{"formula": "BaCaSb4", "sg": "Pm", "case": "Cd substituting for Sb (site 4 of 4), 1 in 16", "xc": "PW91", "remark": "doubtful: it includes the strain energy of another functional's geometry", "substitutional energy [eV]": 0.2}